DFT results

* RbCdIrBr5Cl in P1: MACE-MPA-0+D3(BJ) (machine-learned potential) transverse sound velocity vt of the polycrystalline aggregate 1.175 km/s, elastic-constant Debye temperature TD 121.4 K
* Al2Si2S3O3 in P1: HISS transverse sound velocity vt of the polycrystalline aggregate 4.648 km/s, elastic-constant Debye temperature TD 635.6 K
* Ba6Bi3IBr2 in C2/m: PBEsol transverse sound velocity vt of the polycrystalline aggregate 1.469 km/s, elastic-constant Debye temperature TD 139.3 K
* ordered YSc0.5In0.5N2 in Cmmm: PBEsol transverse sound velocity vt of the polycrystalline aggregate 4.330 km/s, elastic-constant Debye temperature TD 604.8 K
* MnPt3Ga2 in P-3m1: PBEsol (remark: not the ground state) transverse sound velocity vt of the polycrystalline aggregate 1.707 km/s, elastic-constant Debye temperature TD 235.2 K
* ScRhZn3Cd in R3m: PBEsol transverse sound velocity vt of the polycrystalline aggregate 2.929 km/s, elastic-constant Debye temperature TD 390.0 K
* Zn3In3AsP2Te3 in Cm: MACE-MPA-0+D3(BJ) (machine-learned potential) transverse sound velocity vt of the polycrystalline aggregate 2.031 km/s, elastic-constant Debye temperature TD 225.0 K
* ordered Hf0.5Ti0.5NiSi4 in P2/m: PET-OMat-S (machine-learned potential) transverse sound velocity vt of the polycrystalline aggregate 3.479 km/s, elastic-constant Debye temperature TD 465.5 K
* ordered HfZrCo2Zn0.5Cd0.5 in C2: PET-OMat-S (machine-learned potential) transverse sound velocity vt of the polycrystalline aggregate 1.950 km/s, elastic-constant Debye temperature TD 258.1 K
* ordered CsNa1.5Li0.5Sb0.5As0.5 in Pm: PBEsol transverse sound velocity vt of the polycrystalline aggregate 1.457 km/s, elastic-constant Debye temperature TD 149.5 K
* V2Ni3Pd in Pmm2: PBEsol transverse sound velocity vt of the polycrystalline aggregate 3.158 km/s, elastic-constant Debye temperature TD 463.3 K
* ordered Ga0.25Al0.75Sb0.25As0.75 in R3m: PBEsol transverse sound velocity vt of the polycrystalline aggregate 2.954 km/s, elastic-constant Debye temperature TD 338.0 K
* ZnGa2S2Te2 in C2: LDA transverse sound velocity vt of the polycrystalline aggregate 2.264 km/s, elastic-constant Debye temperature TD 258.0 K
* Ga2Ge2O7 in C2/m: PBEsol transverse sound velocity vt of the polycrystalline aggregate 3.275 km/s, elastic-constant Debye temperature TD 486.9 K
* Ba2TiSnS6 in R-3: PBEsol transverse sound velocity vt of the polycrystalline aggregate 2.190 km/s, elastic-constant Debye temperature TD 257.5 K
* ordered ZnS0.25Se0.5Te0.25 in Pmm2: PBEsol transverse sound velocity vt of the polycrystalline aggregate 2.321 km/s, elastic-constant Debye temperature TD 272.2 K
* K2CaSnS4 in P2/m: PBEsol transverse sound velocity vt of the polycrystalline aggregate 2.853 km/s, elastic-constant Debye temperature TD 324.1 K
* SrGaB2S3O3 in P1: PBEsol transverse sound velocity vt of the polycrystalline aggregate 2.928 km/s, elastic-constant Debye temperature TD 394.6 K
* VSi2C3 in P3m1: PBEsol transverse sound velocity vt of the polycrystalline aggregate 5.570 km/s, elastic-constant Debye temperature TD 838.6 K
* Ba3Pb3Sr2Ta4O18 in P-6: SevenNet-0 (machine-learned potential) transverse sound velocity vt of the polycrystalline aggregate 1.353 km/s, elastic-constant Debye temperature TD 178.4 K
* YSc3P4 in Pm-3m: r2SCAN transverse sound velocity vt of the polycrystalline aggregate 4.335 km/s, elastic-constant Debye temperature TD 526.3 K
* Ta2NbV3Mn6 in Cmmm: MACE-MPA-0 (machine-learned potential) transverse sound velocity vt of the polycrystalline aggregate 2.973 km/s, elastic-constant Debye temperature TD 420.5 K
* BaCaIrAgN in Imma: MACE-MPA-0 (machine-learned potential) transverse sound velocity vt of the polycrystalline aggregate 1.904 km/s, elastic-constant Debye temperature TD 221.4 K
* AlB2N2P in I-4m2: PBEsol transverse sound velocity vt of the polycrystalline aggregate 7.207 km/s, elastic-constant Debye temperature TD 1126 K